Simulation summary

B + Cd system (two neutral atoms in free space), ΔE = E$_{pair}$ − ΣE_atom, lowest electronic state identified; scalar-relativistic LDA (remark: not checked against measurements); interaction energy (1.5 Å apart): 4.124 eV; interaction energy (1.6 Å apart): 2.253 eV; interaction energy (1.8 Å apart): 0.168 eV; interaction energy (2 Å apart): -0.676 eV; interaction energy (2.2 Å apart): -0.926 eV
gaseous NO2, name: nitrogen dioxide; ωB97M-V//ωB97X-D3(BJ) (remark: not checked against measurements); vertical ionization energy: 11.48 eV; adiabatic ionization energy: 9.65 eV; vertical electron affinity: 1.39 eV; anion vertical detachment energy: 2.92 eV
gas-phase dissociative ionization e⁻ + AsH2(OtBu) → AsH2 + OtBu⁺ (rearranged) + 2 e⁻; r2SCAN-D4//ωB97X-D3(BJ) (remark: not checked against measurements); thermochemical threshold energy at 0 K: 8.51 eV
CH$_3$CCH adsorbed on RhAl(110) exposing both Al and Rh atoms; RPBE//rev-vdW-DF2 (remark: the same calculation in rev-vdW-DF2 missed its lab check on binding energies); harmonic free energy of adsorption at 10 Pa (200 °C): -0.14 eV; harmonic free energy of adsorption at 10 Pa (300 °C): 0.13 eV; harmonic free energy of adsorption at 10 Pa (400 °C): 0.39 eV
surface-bound CH$_3$NCNCH$_3$ on silicon-terminated CoSi$_2$(111); detailed balance with unit sticking on r2SCAN+rVV10//rev-vdW-DF2 (remark: the same calculation in rev-vdW-DF2 missed its lab check on binding energies); log10 of the desorption rate constant in s⁻¹ (200 °C): -10.4; log10 of the desorption rate constant in s⁻¹ (300 °C): -5.4; log10 of the desorption rate constant in s⁻¹ (400 °C): -1.8
SiO2 on Si0.75Ge0.25(001) strained to Si, Si dangling bond (backed by two Si and one Ge, a centre of the Pb family) near the interface, 0.9 Å into the Si0.75Ge0.25 from interface 1, total charge 0, reaction: Si-H + H2O → Si-OH + H2; DFT-HSE06 (remark: one path at one site in one model; an end point may not be fully relaxed; not checked against measurements); reverse barrier: 1.79 eV
underdense amorphous InGaZnO$_4$ of density 4.75 g/cm³, O atom (bonded to 3 In and 1 Ga; 2.87 Å from the defect) at interstitial H (charge +1; as a hydroxyl; nearest metals Zn at 2.5 Å, In at 2.6 Å, Zn at 2.6 Å, In at 2.8 Å and In at 3.0 Å); DFT-r2SCAN (remark: not checked against measurements; a learned potential made the glass; without the cell's charged background, about 0.2 eV higher per unit of positive charge; with the core hole its sign may differ); initial-state O 1s binding-energy shift (relative to its element's mean in the defect-free film): 0.14 eV; initial-state O 1s binding-energy shift (relative to the same atom without the defect): 0.15 eV
an isolated pair of neutral H and He atoms, lowest electronic state found, relative to the separate atoms; scalar-relativistic r2SCAN (remark: not checked against measurements); interaction energy (2 Å apart): 0.082 eV; interaction energy (2.2 Å apart): 0.041 eV
removal of the CH$_3$C(CH)CHC(CH$_2$)CH$_3$ ligand from adsorbed Ru(CH$_3$C(CH)CHC(CH$_2$)CH$_3$) on Ru(0001) to form Ru* + CH$_3$C(CH)CHC(CH$_2$)CH$_3$*; harmonic transition-state theory on RPBE//rev-vdW-DF2; log10 of the forward rate constant in s⁻¹ (200 °C): 4.9; log10 of the forward rate constant in s⁻¹ (300 °C): 6.1; log10 of the forward rate constant in s⁻¹ (400 °C): 7.1; log10 of the backward rate constant in s⁻¹ (300 °C, per site at unit coverages): 4.8
clean NiSi(010) slab (Miller indices referred to the Pnma cell with b shortest), C atom (in CH3; bonded to 3 H, and to Si of the surface) of reacted AlMe2(OiPr) (split into C4H10AlO (on Ni and Si) and CH3 (on Si)), 0.44 nm⁻² coverage; r2SCAN ΔSCF on r2SCAN+rVV10 geometries (remark: its lab check passed, but had no case like this; the thin slab distorts; the surface is metastable, as it has a lower form; other products may be lower); core-level C 1s binding energy (from the Fermi level, calibrated to one measured line): 283.59 eV
cobalt monosilicide (space group P2$_1$3); PBEsol + non-self-consistent spin-orbit coupling on rescaled r2SCAN geometries (remark: not checked against measurements); bulk ballistic conductance per area at 300 K (along [001]): 0.0743 ×10¹⁵ S/m²
dangling bond on twofold Si-coordinated N with H added near the Si$_3$N$_4$/Si(001) interface, d$_{int}$ = 0.1 Å (in Si, from interface #2); DFT-r2SCAN (remark: one site in one model; a lower structure may be missing; the same calculation in HSE06 missed its lab check); passivation reaction energy (negative if exothermic) exchanging atoms with H2 molecules (Fermi level at mid-gap of Si): -1.30 eV